Relaxed structures from a DFT study of interstitial Ni at the Si core of the Frank partial of vacancy type in SiC (P63mc)

They can include metastable forms and reference structures, such as a clean host or a free molecule. Learned potentials proposed many of the starting structures, and made any amorphous part.

The defect in the perfect supercell (C384NiSi384, charge +2, net moment 2 μB), relaxed in r2SCAN:
769
Lattice="15.992 -20.1532 0 15.992 20.1532 0 0 0 12.3107" pbc="T T T"
C 15.987 -18.246 0.002
Si 17.767 -17.617 0.002
C 17.768 -15.736 0.002
Si 15.988 -15.108 0.002
C 10.66 -13.228 0.002
C 15.991 -13.227 0.002
C 21.322 -13.226 0.002
Si 14.213 -12.594 0.002
Si 19.546 -12.593 0.002
C 8.885 -10.704 0.002
C 14.215 -10.702 0.002
C 19.545 -10.702 0.002
Si 10.662 -10.08 0.002
Si 15.991 -10.076 0.002
Si 21.322 -10.077 0.002
C 10.663 -8.192 0.002
C 15.992 -8.19 0.002
C 21.321 -8.19 0.002
Si 7.119 -7.573 0.002
Si 12.441 -7.56 0.002
Si 17.768 -7.558 0.002
Si 23.096 -7.559 0.002
C 7.125 -5.679 0.002
C 12.441 -5.665 0.002
C 17.769 -5.664 0.002
C 23.097 -5.665 0.002
Si 5.361 -5.085 0.002
Si 10.669 -5.043 0.002
Si 15.993 -5.04 0.002
Si 21.319 -5.04 0.002
Si 26.645 -5.043 0.002
C 5.425 -3.193 0.002
C 10.668 -3.154 0.002
C 15.993 -3.152 0.002
C 21.32 -3.152 0.002
C 26.649 -3.153 0.002
Si 3.735 -2.598 0.002
Si 8.901 -2.522 0.002
Si 14.218 -2.521 0.002
Si 19.543 -2.521 0.002
Si 24.867 -2.521 0.002
Ni 1.78 -1.709 0.002
C 3.56 -0.625 0.002
C 8.888 -0.627 0.002
C 14.216 -0.626 0.002
C 19.544 -0.626 0.002
C 24.872 -0.626 0.002
C 30.187 -0.619 0.002
Si 5.365 0.008 0.002
Si 10.67 -0.001 0.002
Si 15.993 -0.002 0.002
Si 21.319 -0.002 0.002
Si 26.642 0.001 0.002
Si 31.916 0.054 0.002
C 5.329 1.885 0.002
C 10.662 1.886 0.002
C 15.992 1.886 0.002
C 21.321 1.887 0.002
C 26.65 1.887 0.002
Si 7.118 2.522 0.002
Si 12.442 2.518 0.002
Si 17.768 2.517 0.002
Si 23.095 2.518 0.002
Si 28.421 2.523 0.002
C 7.107 4.412 0.002
C 12.438 4.412 0.002
C 17.768 4.412 0.002
C 23.098 4.412 0.002
C 28.429 4.414 0.002
Si 5.334 5.045 0.002
Si 10.663 5.037 0.002
Si 15.992 5.034 0.002
Si 21.321 5.035 0.002
Si 26.649 5.038 0.002
C 10.66 6.925 0.002
C 15.991 6.925 0.002
C 21.322 6.925 0.002
Si 8.884 7.556 0.002
Si 14.214 7.552 0.002
Si 19.545 7.552 0.002
Si 24.875 7.555 0.002
C 14.214 9.45 0.002
C 8.883 9.45 0.002
C 19.546 9.45 0.002
Si 10.659 10.072 0.002
Si 15.99 10.066 0.002
Si 21.324 10.069 0.002
C 10.659 11.962 0.002
C 15.99 11.962 0.002
C 21.325 11.964 0.002
Si 12.432 12.589 0.002
Si 17.767 12.577 0.002
C 12.435 14.488 0.002
C 17.767 14.484 0.002
Si 15.992 15.086 0.002
C 15.991 17.012 0.002
Si 14.187 17.646 0.002
Si 15.091 -17.62 1.548
C 15.101 -15.736 1.542
Si 13.321 -15.111 1.541
Si 18.658 -15.108 1.542
C 13.325 -13.227 1.541
C 18.657 -13.226 1.541
Si 11.547 -12.596 1.541
Si 16.879 -12.593 1.541
C 11.55 -10.703 1.541
C 16.88 -10.702 1.541
C 22.21 -10.702 1.541
Si 13.327 -10.078 1.541
Si 18.656 -10.076 1.541
C 7.999 -8.194 1.543
C 13.327 -8.191 1.541
C 18.656 -8.19 1.541
C 23.986 -8.191 1.541
Si 9.778 -7.563 1.542
Si 15.105 -7.558 1.541
Si 20.432 -7.558 1.541
Si 25.76 -7.561 1.541
C 9.779 -5.667 1.542
C 15.105 -5.665 1.541
C 20.433 -5.665 1.541
C 25.762 -5.665 1.54
Si 8.01 -5.049 1.544
Si 13.33 -5.041 1.541
Si 18.656 -5.04 1.541
Si 23.982 -5.042 1.54
C 8.016 -3.157 1.546
C 13.33 -3.153 1.541
C 18.656 -3.152 1.541
C 23.984 -3.152 1.54
C 29.315 -3.152 1.542
C 2.663 -3.14 1.538
Si 11.558 -2.521 1.542
Si 16.881 -2.521 1.541
Si 22.205 -2.521 1.54
Si 27.526 -2.52 1.541
C 0.884 -0.625 1.545
C 6.222 -0.63 1.542
C 11.552 -0.627 1.541
C 16.88 -0.626 1.541
C 22.208 -0.626 1.541
C 27.534 -0.626 1.542
Si 8.011 0.002 1.541
Si 13.331 -0.002 1.541
Si 18.656 -0.002 1.541
Si 23.981 -0.001 1.541
Si 29.297 0.007 1.548
C 2.667 1.907 1.544
C 7.997 1.886 1.541
C 13.327 1.886 1.541
C 18.656 1.887 1.541
C 23.986 1.887 1.541
C 29.315 1.889 1.542
Si 4.454 2.533 1.544
Si 9.779 2.519 1.541
Si 15.105 2.517 1.541
Si 20.432 2.517 1.541
Si 25.758 2.52 1.541
C 4.443 4.417 1.54
C 9.773 4.412 1.541
C 15.103 4.412 1.541
C 20.433 4.412 1.541
C 25.763 4.413 1.541
Si 7.999 5.039 1.541
Si 13.327 5.035 1.541
Si 18.656 5.034 1.541
Si 23.985 5.036 1.541
C 7.995 6.925 1.54
C 13.326 6.924 1.541
C 18.657 6.925 1.541
C 23.987 6.925 1.541
Si 6.22 7.559 1.541
Si 11.549 7.554 1.541
Si 16.88 7.551 1.541
Si 22.21 7.553 1.541
C 11.548 9.45 1.541
C 16.88 9.45 1.541
C 22.211 9.45 1.541
Si 7.994 10.074 1.541
Si 13.324 10.069 1.541
Si 18.657 10.066 1.541
Si 23.99 10.069 1.542
C 13.324 11.962 1.54
C 18.657 11.962 1.541
Si 15.098 12.582 1.54
Si 20.436 12.584 1.542
C 15.1 14.489 1.541
C 20.435 14.491 1.54
Si 13.316 15.107 1.54
Si 18.656 15.087 1.537
Si 6.262 -2.523 1.562
Si 2.698 0.055 1.596
Si 16.788 17.555 1.691
C 15.991 -18.268 3.078
Si 17.765 -17.619 3.089
C 17.767 -15.736 3.081
Si 15.989 -15.108 3.081
C 10.66 -13.228 3.08
C 15.991 -13.226 3.08
C 21.322 -13.227 3.08
Si 14.213 -12.594 3.08
Si 19.546 -12.593 3.08
C 8.885 -10.704 3.081
C 14.215 -10.702 3.08
C 19.545 -10.702 3.079
Si 10.662 -10.08 3.08
Si 15.991 -10.077 3.08
Si 21.321 -10.077 3.08
C 10.663 -8.191 3.081
C 15.992 -8.19 3.08
C 21.321 -8.19 3.079
Si 7.111 -7.564 3.08
Si 12.441 -7.56 3.08
Si 17.768 -7.558 3.08
Si 23.096 -7.56 3.079
C 7.109 -5.665 3.079
C 12.441 -5.665 3.08
C 17.769 -5.664 3.08
C 23.097 -5.665 3.079
Si 5.337 -5.046 3.083
Si 10.668 -5.043 3.081
Si 15.993 -5.04 3.08
Si 21.319 -5.04 3.079
Si 26.644 -5.044 3.079
C 5.333 -3.151 3.078
C 10.669 -3.153 3.082
C 15.993 -3.152 3.08
C 21.32 -3.152 3.079
C 26.648 -3.153 3.079
Si 3.567 -2.506 3.096
Si 8.901 -2.522 3.085
Si 14.218 -2.521 3.08
Si 19.543 -2.521 3.079
Si 24.866 -2.521 3.079
C 3.563 -0.619 3.094
C 8.887 -0.627 3.08
C 14.216 -0.626 3.08
C 19.544 -0.626 3.079
C 24.872 -0.626 3.08
C 30.203 -0.631 3.08
Si 5.349 0.007 3.087
Si 10.669 -0.001 3.08
Si 15.993 -0.002 3.079
Si 21.319 -0.002 3.079
Si 26.641 0 3.082
Si 31.964 0.008 3.103
C 5.333 1.889 3.08
C 10.662 1.886 3.08
C 15.992 1.886 3.079
C 21.321 1.887 3.079
C 26.65 1.887 3.08
Si 7.115 2.523 3.081
Si 12.442 2.518 3.08
Si 17.768 2.517 3.079
Si 23.095 2.518 3.08
Si 28.42 2.523 3.082
C 7.108 4.413 3.08
C 12.438 4.412 3.079
C 17.768 4.412 3.079
C 23.098 4.412 3.08
C 28.428 4.413 3.08
Si 5.334 5.043 3.081
Si 10.663 5.036 3.08
Si 15.992 5.034 3.079
Si 21.321 5.035 3.08
Si 26.648 5.038 3.08
C 10.66 6.924 3.079
C 15.991 6.924 3.079
C 21.322 6.925 3.08
Si 8.884 7.556 3.08
Si 14.214 7.552 3.079
Si 19.545 7.552 3.08
Si 24.875 7.555 3.08
C 8.883 9.45 3.079
C 14.213 9.449 3.079
C 19.546 9.45 3.08
Si 10.658 10.071 3.08
Si 15.99 10.067 3.08
Si 21.323 10.07 3.08
C 10.658 11.962 3.079
C 15.99 11.963 3.08
C 21.323 11.964 3.08
Si 12.432 12.588 3.08
Si 17.768 12.582 3.081
C 12.434 14.487 3.079
C 17.765 14.491 3.08
Si 15.975 15.066 3.099
Si 14.171 17.63 3.098
C 15.942 16.959 3.154
Si 15.095 -17.63 4.622
C 15.102 -15.741 4.618
Si 13.322 -15.113 4.619
Si 18.658 -15.109 4.62
C 13.326 -13.228 4.619
C 18.657 -13.226 4.619
Si 11.548 -12.596 4.619
Si 16.88 -12.593 4.619
C 11.55 -10.703 4.619
C 16.88 -10.702 4.619
C 22.21 -10.702 4.618
Si 7.997 -10.081 4.619
Si 13.327 -10.078 4.619
Si 18.657 -10.076 4.618
C 7.996 -8.19 4.619
C 13.327 -8.191 4.619
C 18.657 -8.19 4.618
C 23.985 -8.191 4.618
Si 9.776 -7.561 4.619
Si 15.105 -7.558 4.619
Si 20.432 -7.558 4.618
Si 25.759 -7.562 4.618
C 9.774 -5.665 4.618
C 15.105 -5.665 4.619
C 20.433 -5.664 4.618
C 25.76 -5.666 4.617
Si 8.002 -5.044 4.619
Si 13.33 -5.041 4.619
Si 18.656 -5.04 4.618
Si 23.981 -5.042 4.618
C 2.662 -3.151 4.617
C 7.999 -3.153 4.618
C 13.33 -3.152 4.619
C 18.657 -3.152 4.618
C 23.983 -3.153 4.618
C 29.299 -3.158 4.627
Si 6.229 -2.52 4.623
Si 11.557 -2.521 4.62
Si 16.881 -2.521 4.618
Si 22.205 -2.521 4.618
Si 27.521 -2.522 4.622
C 0.887 -0.631 4.619
C 6.224 -0.626 4.621
C 11.552 -0.626 4.619
C 16.88 -0.626 4.618
C 22.208 -0.626 4.618
C 27.537 -0.628 4.619
Si 2.665 0.008 4.63
Si 8.006 0.001 4.62
Si 13.331 -0.002 4.618
Si 18.656 -0.002 4.618
Si 23.981 -0.001 4.619
Si 29.305 0.002 4.623
C 2.664 1.889 4.62
C 7.998 1.887 4.619
C 13.327 1.886 4.618
C 18.656 1.887 4.618
C 23.985 1.887 4.618
C 29.316 1.886 4.618
Si 4.446 2.525 4.62
Si 9.778 2.519 4.619
Si 15.105 2.517 4.618
Si 20.432 2.517 4.618
Si 25.758 2.52 4.619
C 4.441 4.414 4.618
C 9.773 4.412 4.618
C 15.103 4.412 4.618
C 20.433 4.412 4.618
C 25.763 4.413 4.619
Si 7.999 5.039 4.619
Si 13.327 5.035 4.618
Si 18.656 5.034 4.618
Si 23.984 5.036 4.619
C 7.995 6.925 4.618
C 13.325 6.924 4.618
C 18.657 6.925 4.618
C 23.987 6.925 4.619
Si 6.22 7.559 4.619
Si 11.549 7.553 4.618
Si 16.88 7.551 4.618
Si 22.21 7.554 4.619
C 11.547 9.448 4.618
C 16.88 9.449 4.618
C 22.211 9.451 4.619
Si 7.994 10.074 4.618
Si 13.322 10.066 4.619
Si 18.657 10.068 4.619
C 13.321 11.957 4.619
C 18.657 11.963 4.619
Si 15.095 12.575 4.623
Si 20.436 12.589 4.619
C 15.091 14.471 4.628
C 20.433 14.489 4.618
Si 13.312 15.102 4.622
Si 18.66 15.106 4.621
Si 16.878 17.629 4.649
C 15.99 -18.267 6.157
Si 17.766 -17.626 6.157
C 17.768 -15.739 6.157
Si 15.99 -15.111 6.157
C 10.66 -13.228 6.157
C 15.991 -13.228 6.157
C 21.322 -13.228 6.157
Si 14.213 -12.595 6.157
Si 19.546 -12.593 6.157
C 8.884 -10.703 6.157
C 14.215 -10.703 6.157
C 19.545 -10.702 6.157
Si 10.662 -10.08 6.157
Si 15.992 -10.077 6.157
Si 21.321 -10.077 6.157
C 10.662 -8.191 6.157
C 15.992 -8.19 6.157
C 21.321 -8.19 6.157
Si 7.11 -7.562 6.157
Si 12.44 -7.56 6.157
Si 17.769 -7.558 6.157
Si 23.096 -7.56 6.157
C 7.108 -5.665 6.157
C 12.439 -5.665 6.157
C 17.769 -5.664 6.157
C 23.097 -5.665 6.157
Si 5.335 -5.045 6.157
Si 10.666 -5.042 6.157
Si 15.993 -5.04 6.157
Si 21.319 -5.041 6.157
Si 26.641 -5.045 6.157
C 5.331 -3.152 6.157
C 10.664 -3.153 6.157
C 15.993 -3.152 6.157
C 21.32 -3.152 6.157
C 26.64 -3.154 6.157
Si 3.561 -2.519 6.157
Si 8.893 -2.521 6.157
Si 14.219 -2.521 6.157
Si 19.543 -2.521 6.157
Si 24.863 -2.521 6.157
C 3.555 -0.625 6.157
C 8.888 -0.627 6.157
C 14.216 -0.626 6.157
C 19.544 -0.626 6.157
C 24.872 -0.626 6.157
C 30.203 -0.628 6.157
Si 5.338 0.004 6.157
Si 10.668 -0.001 6.157
Si 15.993 -0.002 6.157
Si 21.319 -0.002 6.157
Si 26.643 0 6.157
Si 31.972 0.004 6.157
C 5.331 1.888 6.157
C 10.662 1.886 6.157
C 15.992 1.887 6.157
C 21.321 1.887 6.157
C 26.65 1.887 6.157
Si 7.113 2.522 6.157
Si 12.441 2.518 6.157
Si 17.768 2.517 6.157
Si 23.095 2.518 6.157
Si 28.422 2.522 6.157
C 7.107 4.413 6.157
C 12.438 4.412 6.157
C 17.768 4.412 6.157
C 23.098 4.412 6.157
C 28.429 4.412 6.157
Si 5.333 5.041 6.157
Si 10.663 5.036 6.157
Si 15.992 5.034 6.157
Si 21.32 5.035 6.157
Si 26.649 5.038 6.157
C 10.66 6.924 6.157
C 15.991 6.924 6.157
C 21.322 6.925 6.157
Si 8.884 7.556 6.157
Si 14.214 7.551 6.157
Si 19.545 7.553 6.157
Si 24.875 7.555 6.157
C 8.882 9.45 6.157
C 14.213 9.448 6.157
C 19.545 9.451 6.157
Si 10.657 10.07 6.157
Si 15.991 10.064 6.157
Si 21.323 10.071 6.157
C 10.656 11.96 6.157
C 15.991 11.955 6.157
C 21.322 11.963 6.157
Si 12.429 12.585 6.157
Si 17.766 12.585 6.157
C 12.428 14.483 6.157
C 17.765 14.488 6.157
Si 15.985 15.097 6.157
C 15.98 16.992 6.157
Si 14.198 17.63 6.157
Si 15.095 -17.63 7.693
C 15.102 -15.741 7.696
Si 13.322 -15.113 7.696
Si 18.658 -15.109 7.695
C 13.326 -13.228 7.696
C 18.657 -13.226 7.696
Si 11.548 -12.596 7.696
Si 16.88 -12.593 7.695
C 11.55 -10.703 7.696
C 16.88 -10.702 7.696
C 22.21 -10.702 7.696
Si 7.997 -10.081 7.696
Si 13.327 -10.078 7.696
Si 18.657 -10.076 7.696
C 7.996 -8.19 7.696
C 13.327 -8.191 7.696
C 18.657 -8.19 7.696
C 23.985 -8.191 7.696
Si 9.776 -7.561 7.696
Si 15.105 -7.558 7.696
Si 20.432 -7.558 7.696
Si 25.759 -7.562 7.696
C 9.774 -5.665 7.696
C 15.105 -5.665 7.696
C 20.433 -5.664 7.696
C 25.76 -5.666 7.697
Si 8.002 -5.044 7.695
Si 13.33 -5.041 7.695
Si 18.656 -5.04 7.696
Si 23.981 -5.042 7.697
C 2.662 -3.151 7.697
C 7.999 -3.153 7.696
C 13.33 -3.152 7.695
C 18.657 -3.152 7.696
C 23.983 -3.153 7.697
C 29.299 -3.158 7.687
Si 6.229 -2.52 7.691
Si 11.557 -2.521 7.695
Si 16.881 -2.521 7.696
Si 22.205 -2.521 7.697
Si 27.521 -2.522 7.692
C 0.887 -0.631 7.696
C 6.224 -0.626 7.694
C 11.552 -0.626 7.696
C 16.88 -0.626 7.696
C 22.208 -0.626 7.696
C 27.537 -0.628 7.696
Si 2.665 0.008 7.684
Si 8.006 0.001 7.694
Si 13.331 -0.002 7.696
Si 18.656 -0.002 7.696
Si 23.981 -0.001 7.696
Si 29.305 0.002 7.691
C 2.664 1.889 7.695
C 7.998 1.887 7.696
C 13.327 1.886 7.696
C 18.656 1.887 7.696
C 23.985 1.887 7.696
C 29.316 1.886 7.696
Si 4.446 2.525 7.694
Si 9.778 2.519 7.696
Si 15.105 2.517 7.696
Si 20.432 2.517 7.696
Si 25.758 2.52 7.696
C 4.441 4.414 7.696
C 9.773 4.412 7.696
C 15.103 4.412 7.696
C 20.433 4.412 7.696
C 25.763 4.413 7.696
Si 7.999 5.039 7.695
Si 13.327 5.035 7.696
Si 18.656 5.034 7.696
Si 23.984 5.036 7.696
C 7.995 6.925 7.696
C 13.325 6.924 7.696
C 18.657 6.925 7.696
C 23.987 6.925 7.696
Si 6.22 7.559 7.696
Si 11.549 7.553 7.696
Si 16.88 7.551 7.696
Si 22.21 7.554 7.696
C 11.547 9.448 7.696
C 16.88 9.449 7.697
C 22.211 9.451 7.696
Si 7.994 10.074 7.696
Si 13.322 10.066 7.696
Si 18.657 10.068 7.696
C 13.321 11.957 7.696
C 18.657 11.963 7.696
Si 15.095 12.575 7.691
Si 20.436 12.589 7.695
C 15.091 14.471 7.686
C 20.433 14.489 7.696
Si 13.312 15.101 7.692
Si 18.66 15.106 7.693
Si 16.878 17.629 7.665
C 15.991 -18.268 9.237
Si 17.765 -17.619 9.225
C 17.767 -15.736 9.234
Si 15.989 -15.108 9.233
C 10.66 -13.228 9.235
C 15.991 -13.226 9.234
C 21.322 -13.227 9.235
Si 14.213 -12.594 9.235
Si 19.546 -12.593 9.234
C 8.885 -10.704 9.234
C 14.215 -10.702 9.235
C 19.545 -10.702 9.235
Si 10.662 -10.08 9.234
Si 15.991 -10.077 9.235
Si 21.321 -10.077 9.235
C 10.663 -8.191 9.234
C 15.992 -8.19 9.235
C 21.321 -8.19 9.235
Si 7.111 -7.564 9.234
Si 12.441 -7.56 9.234
Si 17.768 -7.558 9.235
Si 23.096 -7.56 9.235
C 7.109 -5.665 9.235
C 12.441 -5.665 9.234
C 17.769 -5.664 9.235
C 23.097 -5.665 9.235
Si 5.337 -5.046 9.231
Si 10.668 -5.043 9.233
Si 15.993 -5.04 9.235
Si 21.319 -5.04 9.235
Si 26.644 -5.044 9.235
C 5.333 -3.151 9.237
C 10.669 -3.153 9.233
C 15.993 -3.152 9.235
C 21.32 -3.152 9.235
C 26.648 -3.153 9.235
Si 3.567 -2.506 9.218
Si 8.901 -2.522 9.229
Si 14.218 -2.521 9.234
Si 19.543 -2.521 9.235
Si 24.866 -2.521 9.235
C 3.563 -0.619 9.221
C 8.887 -0.627 9.234
C 14.216 -0.626 9.235
C 19.544 -0.626 9.235
C 24.872 -0.626 9.235
C 30.203 -0.631 9.235
Si 5.349 0.007 9.227
Si 10.669 -0.001 9.234
Si 15.993 -0.002 9.235
Si 21.319 -0.002 9.235
Si 26.642 0 9.233
Si 31.964 0.008 9.211
C 5.333 1.889 9.234
C 10.662 1.886 9.235
C 15.992 1.886 9.235
C 21.321 1.887 9.235
C 26.65 1.887 9.234
Si 7.115 2.523 9.233
Si 12.442 2.518 9.235
Si 17.768 2.517 9.235
Si 23.095 2.518 9.235
Si 28.42 2.523 9.233
C 7.108 4.413 9.235
C 12.438 4.412 9.235
C 17.768 4.412 9.235
C 23.098 4.412 9.235
C 28.428 4.413 9.234
Si 5.334 5.043 9.233
Si 10.663 5.036 9.235
Si 15.992 5.034 9.235
Si 21.32 5.035 9.235
Si 26.648 5.038 9.235
C 10.66 6.924 9.235
C 15.991 6.924 9.235
C 21.322 6.925 9.235
Si 8.884 7.556 9.235
Si 14.214 7.552 9.235
Si 19.545 7.552 9.235
Si 24.875 7.555 9.234
C 8.883 9.45 9.235
C 14.213 9.449 9.235
C 19.546 9.45 9.235
Si 10.658 10.071 9.235
Si 15.99 10.066 9.235
Si 21.323 10.07 9.235
C 10.658 11.962 9.235
C 15.99 11.963 9.234
C 21.323 11.964 9.235
Si 12.432 12.588 9.235
Si 17.768 12.582 9.233
C 12.434 14.487 9.236
C 17.765 14.491 9.235
Si 15.975 15.066 9.215
C 15.942 16.959 9.16
Si 14.171 17.63 9.216
Si 16.788 17.555 10.623
Si 2.698 0.055 10.719
Si 15.091 -17.62 10.767
C 15.101 -15.736 10.772
Si 13.321 -15.111 10.773
Si 18.658 -15.108 10.773
C 13.325 -13.227 10.774
C 18.657 -13.226 10.774
Si 11.547 -12.596 10.774
Si 16.879 -12.593 10.773
C 11.55 -10.703 10.774
C 16.88 -10.702 10.774
C 22.21 -10.702 10.774
Si 13.327 -10.078 10.774
Si 18.656 -10.076 10.774
C 7.999 -8.194 10.771
C 13.327 -8.191 10.774
C 18.656 -8.19 10.774
C 23.986 -8.191 10.774
Si 9.778 -7.563 10.773
Si 15.105 -7.558 10.774
Si 20.432 -7.558 10.774
Si 25.76 -7.561 10.774
C 9.779 -5.667 10.773
C 15.105 -5.665 10.774
C 20.433 -5.665 10.774
C 25.762 -5.665 10.774
Si 8.01 -5.049 10.77
Si 13.33 -5.041 10.773
Si 18.656 -5.04 10.774
Si 23.982 -5.042 10.774
C 8.016 -3.157 10.769
C 13.33 -3.153 10.773
C 18.656 -3.152 10.774
C 23.984 -3.152 10.774
C 29.315 -3.152 10.773
C 2.663 -3.14 10.776
Si 6.262 -2.523 10.752
Si 11.558 -2.521 10.773
Si 16.881 -2.521 10.774
Si 22.205 -2.521 10.774
Si 27.526 -2.52 10.773
C 0.884 -0.625 10.769
C 6.222 -0.63 10.773
C 11.552 -0.627 10.773
C 16.88 -0.626 10.774
C 22.208 -0.626 10.774
C 27.534 -0.626 10.772
Si 8.011 0.002 10.773
Si 13.331 -0.002 10.774
Si 18.656 -0.002 10.774
Si 23.981 -0.001 10.774
Si 29.297 0.007 10.766
C 2.667 1.907 10.771
C 7.997 1.886 10.773
C 13.327 1.886 10.774
C 18.656 1.887 10.774
C 23.986 1.887 10.774
C 29.315 1.889 10.772
Si 4.454 2.533 10.77
Si 9.779 2.519 10.773
Si 15.105 2.517 10.774
Si 20.432 2.517 10.774
Si 25.758 2.52 10.773
C 4.443 4.417 10.774
C 9.773 4.412 10.774
C 15.103 4.412 10.774
C 20.433 4.412 10.774
C 25.763 4.413 10.774
Si 7.999 5.039 10.773
Si 13.327 5.035 10.774
Si 18.656 5.034 10.774
Si 23.985 5.036 10.774
C 7.995 6.925 10.774
C 13.326 6.924 10.774
C 18.657 6.925 10.774
C 23.987 6.925 10.774
Si 6.22 7.559 10.773
Si 11.549 7.554 10.774
Si 16.88 7.551 10.774
Si 22.21 7.553 10.774
C 11.548 9.45 10.774
C 16.88 9.45 10.774
C 22.211 9.45 10.773
Si 7.994 10.074 10.774
Si 13.324 10.069 10.774
Si 18.657 10.066 10.773
Si 23.99 10.069 10.773
C 13.324 11.962 10.774
C 18.657 11.962 10.773
Si 15.098 12.582 10.774
Si 20.436 12.584 10.772
C 15.101 14.489 10.773
C 20.435 14.491 10.775
Si 13.315 15.106 10.774
Si 18.656 15.087 10.777
